Simulation summary

Calculations on the reaction Hf(MeCp)2Me(OMe) → C14H19HfO* + H* (by C-H scission; Hf(MeCp)2Me(OMe) = methoxo(methyl)bis(methylcyclopentadienyl)hafnium) at a full inhibitor layer of 3-hexyne (bound by hexyne → C6H9* + ½ H2; 3.2 per nm²) on bare Ru(0001) (1.57 nm² cell, gas at 10 Pa) with transition-state theory on r2SCAN+rVV10 (remark: not checked against measurements; a product has no bond to the surface, and might desorb; assumes that the H is carried off; with estimated vibrations) yield a common logarithm of the net per-site reaction rate in s⁻¹ at 150 °C, competition from other reactions ignored of -18.2, a common logarithm of the net per-site reaction rate in s⁻¹ at 250 °C, competition from other reactions ignored of -15.6 and a common logarithm of the net per-site reaction rate in s⁻¹ at 350 °C, competition from other reactions ignored of -13.8.
With r2SCAN, we obtain for a hydroxyl's O at interstitial H (charge +1) in InGaZnO4 (amorphous, low density, 5.24 g/cm³) (remark: such values missed their lab check; a learned potential made the glass; some sites aren't minima in HSE06; some sites include a lasting rearrangement of the glass) a 6-site mean of the magnitude of C_Q = eQV_zz/h for O-17 bound to 2 In and 1 Zn of 5.71 MHz, a 3-site mean of the magnitude of C_Q = eQV_zz/h for O-17 bound to 1 In and 1 Ga of 6.52 MHz, a size of the quadrupole coupling C_Q of ¹⁷O (mean over the 3 sites where it's bonded to 1 In, 1 Ga and 1 Zn) of 5.82 MHz and a 3-site mean of the magnitude of C_Q = eQV_zz/h for O-17 bound to 1 In and 2 Zn of 6.24 MHz.
Calculations on SiMe2(NMe2)2 adsorbed on bare Rh(111) (1.01 intact molecules per nm²) with r2SCAN+rVV10 yield a closest bonding distance of adsorbate N to surface Rh of 2.23 Å, a largest Δr(Si–N) upon adsorption of 0.078 Å, a largest Δr(C–N) upon adsorption of 0.042 Å and a largest Δr(Si–C) upon adsorption of -0.018 Å.
Calculations on Si–N scission by H3PO4(aq) at Si(OH)2-NH in cyclo-Si(OH)2NH(SiH2NH) (Si3N4 cluster model) (microsolvated by 3 extra waters, 1 mol/L etchant, associative route, not the most favorable path found) with r2SCAN-D4/SMD//B3LYP-D4 (remark: this method missed its lab check; rough, as a constrained structure stands in for a saddle; ωB97M-V's Si-N barriers are far below those from measured etch rates) yield a largest free energy barrier at 25 °C measured from the reactants or any preceding minimum of 10.7 kJ mol⁻¹.
With r2SCAN, we obtain for an In atom (neighbours O at 2.08, 2.09, 2.14 and 2.31 Å; H at 2.07 Å; nearest metal Ga at 2.95 Å; 1.93 Å from the defect) at an O vacancy holding one H (charge 0; as H on metal; the missing O was bonded to 1 In and 2 Ga; nearest metals Ga at 1.9 Å, In at 1.9 Å, Ga at 2.1 Å, Ga at 3.1 Å and Ga at 3.6 Å) in amorphous indium gallium zinc oxide with an atomic ratio of In:Ga:Zn = 2:3:1 (remark: a learned potential made the glass; this form is never the stable one in HSE06) a s-projected atomic spin population (PAW sphere) of 0.043 electrons, a l = 1 projected spin population in the atom's PAW augmentation sphere of 0.026 electrons and a nd↑ − nd↓ in the atom's PAW sphere of 0.007 electrons.
With optB88-vdW on rev-vdW-DF2 geometries, we obtain for an ordered monolayer of the thiol C4H10S (R-SH → RS* + ½ H2, R = butyl) on bare Cu(111) (3.64 molecules per nm², 1 per cell) (remark: not checked against measurements; without the metal adatoms that real thiolates bind) a ΔE_rxn per molecule (vs uncoated surface + gas, negative if favourable) of -1.48 eV.
With r2SCAN ΔSCF, we obtain for a Ga atom (neighbours O at 1.85, 1.91, 1.96, 1.98 and 2.00 Å; nearest metal Zn at 2.95 Å; 2.64 Å from the defect) at interstitial H (charge +1; as a hydroxyl; nearest metals Zn at 2.4 Å, In at 2.5 Å, Ga at 2.6 Å, Ga at 2.9 Å and In at 2.9 Å) in amorphous indium gallium zinc oxide with an atomic ratio of In:Ga:Zn = 3:1:2 (remark: not checked against measurements; a learned potential made the glass; includes a lasting rearrangement of the glass; without the cell's charged background, about 0.2 eV higher per unit of positive charge) a gallium 2p core-level binding energy minus its mean value in the film without defects of -0.48 eV.
With harmonic transition-state theory on r2SCAN+rVV10//rev-vdW-DF2, we obtain for the reaction AlH(CH3)2* + ScBr3* → AlH(CH3)2Br* + ScBr2* on Al/Sc-terminated Al3Sc(111) (remark: the same calculation in rev-vdW-DF2 missed its lab check on barriers; the saddle is only one stage's, and another may be higher; DFT didn't follow the whole path) a log10 k_fwd (s⁻¹ per site, unit coverages) at 200 °C of 3.2, a log10 k_fwd (s⁻¹ per site, unit coverages) at 300 °C of 4.9, a log10 k_fwd (s⁻¹ per site, unit coverages) at 400 °C of 6.0 and a common logarithm of the rate constant of the back reaction in s⁻¹ per site, at 300 °C and unit coverages of 13.0.